First-principles data

Measurements on Cu2V2O7 (β, C2/c) find a refractive index of 2.055 (at 589 nm). With HSE06, on the structure from r²SCAN+U, of the electrons alone, at long wavelengths, we obtain for γ-Cu2V2O7 a birefringence of 0.145 and a refractive index of 2.099. Calculations on CaCoTi2O6 (R3) with HSE06, on the structure from r²SCAN+U, of the electrons alone, at long wavelengths yield a birefringence of 0.181 and a refractive index of 2.148. Calculations on MgSn3Ge4Te8 (R3m) with r²SCAN, of the electrons alone, at long wavelengths yield a birefringence of 0.194 and a refractive index of 6.477. With r²SCAN, of the electrons alone, at long wavelengths, we obtain for HfSi2O6 (C2/c) a birefringence of 0.047 and a refractive index of 1.711.